## TaTiWMo$_{5}$ (P4$_{2}$/mmc)
PBEsol results
density of states within about 0.4 eV of the Fermi level: 0.639 states/eV per atom
shear modulus (Hill average): 105.6 GPa
Young's modulus (Hill average): 278.6 GPa
elastic constant C11: 440.8 GPa
elastic constant C12: 161.7 GPa
elastic constant C13: 163.5 GPa